Calculations on K₂HfTeO₆ (Fm-3m, cubic) (uniaxially strained by +2.4% along [001]) with DFT-LDA yield a calculated smallest direct gap of 2.257 eV.